We ran HSE06 on hexagonal OsTh$_{2}$Te [P6$_{3}$/mmc] and found that its calculated band gap is 0.00 eV.
We ran r2SCAN on pyrite iridium dinitride and found that its calculated band gap is 0.00 eV.
We ran r2SCAN on triclinic NbHfSi$_{2}$ [P1] and found that its calculated band gap is 0.00 eV.
When LiPN2 [Pna21] is calculated with HSE06, the calculated band gap is 6.44 eV.